{"formula": "Cs2Na(CO3)F", "sg": "C2", "xc": "DFT (r2SCAN)", "density [g/cm^3]": 4.03, "E_hull (compound itself excluded from the hull) [meV/atom]": 69, "cohesive energy [eV atom⁻¹]": 4.51}
{"formula": "Ag3Al2Ba", "sg": "#191", "xc": "DFT (r2SCAN)", "density [g/cm^3]": 6.52, "E_hull (compound itself excluded from the hull) [meV/atom]": 110, "cohesive energy [eV atom⁻¹]": 3.15, "total DOS at the Fermi energy [per eV per atom]": 0.59}
{"formula": "Mg2Pt3Sn2", "sg": "#115", "xc": "DFT (r2SCAN)", "density [g/cm^3]": 11.14, "E_hull (compound itself excluded from the hull) [meV/atom]": 88, "cohesive energy [eV atom⁻¹]": 4.50, "total DOS at the Fermi energy [per eV per atom]": 0.38}
{"formula": "CaGa2GeN4", "sg": "#121", "xc": "DFT (r2SCAN)", "density [g/cm^3]": 5.12, "E_hull (compound itself excluded from the hull) [meV/atom]": 116, "cohesive energy [eV atom⁻¹]": 4.44}
{"formula": "F5FeLi2", "sg": "#15", "xc": "r2SCAN+U", "density [g/cm^3]": 3.27, "E_hull (compound itself excluded from the hull) [meV/atom]": 8}
{"formula": "Rh2O3(II)-type In2O3", "xc": "r2SCAN+rVV10", "density [g/cm^3]": 7.54, "E_hull (compound itself excluded from the hull) [meV/atom]": 28, "cohesive energy [eV atom⁻¹]": 4.65, "measured": "In2O3 (Ia-3): density = 7.2 g/cm³, cohesive energy = 4.46 eV per atom (heats of formation)"}
{"formula": "InNaO8W2", "sg": "#13", "xc": "DFT (r2SCAN)", "density [g/cm^3]": 7.10, "E_hull (compound itself excluded from the hull) [meV/atom]": -31, "cohesive energy [eV atom⁻¹]": 5.78, "measured": "density = 7.01 g/cm³ (single crystal)"}
{"formula": "FeRh10B3", "sg": "Fm-3m", "xc": "DFT (r2SCAN)", "density [g/cm^3]": 10.55, "E_hull (compound itself excluded from the hull) [meV/atom]": 55, "cohesive energy [eV atom⁻¹]": 5.73, "total DOS at the Fermi energy [per eV per atom]": 0.73}
{"formula": "half-Heusler CdLiSb", "xc": "DFT (r2SCAN)", "density [g/cm^3]": 5.36, "E_hull (compound itself excluded from the hull) [meV/atom]": -47, "cohesive energy [eV atom⁻¹]": 2.21}
{"formula": "In2O(PO4)", "sg": "P-1", "xc": "DFT (r2SCAN)", "density [g/cm^3]": 5.64, "E_hull (compound itself excluded from the hull) [meV/atom]": -16, "cohesive energy [eV atom⁻¹]": 4.90}
{"formula": "AlCo2Fe2", "sg": "#166", "xc": "DFT (r2SCAN)", "density [g/cm^3]": 7.34, "E_hull (compound itself excluded from the hull) [meV/atom]": 40, "cohesive energy [eV atom⁻¹]": 4.76, "total DOS at the Fermi energy [per eV per atom]": 0.41}
{"formula": "NaCdAs", "sg": "P4/nmm", "xc": "r2SCAN+rVV10", "density [g/cm^3]": 5.02, "E_hull (compound itself excluded from the hull) [meV/atom]": 25, "cohesive energy [eV atom⁻¹]": 2.31}
{"formula": "MoPt2-type Pt2V", "xc": "DFT (r2SCAN)", "density [g/cm^3]": 16.78, "E_hull (compound itself excluded from the hull) [meV/atom]": -40, "cohesive energy [eV atom⁻¹]": 5.96, "total DOS at the Fermi energy [per eV per atom]": 0.55}
{"formula": "CdCu2GeS2Te2", "sg": "#5", "xc": "DFT (r2SCAN)", "density [g/cm^3]": 5.50, "E_hull (compound itself excluded from the hull) [meV/atom]": 42, "cohesive energy [eV atom⁻¹]": 3.24}
{"formula": "PdSeS", "sg": "P212121", "xc": "vdW-DF3-opt2", "density [g/cm^3]": 5.95, "E_hull (compound itself excluded from the hull) [meV/atom]": 35, "total DOS at the Fermi energy [per eV per atom]": 0.11}
{"formula": "chalcopyrite GaLiTe2", "xc": "r2SCAN+rVV10", "density [g/cm^3]": 4.67, "E_hull (compound itself excluded from the hull) [meV/atom]": -20, "cohesive energy [eV atom⁻¹]": 3.13}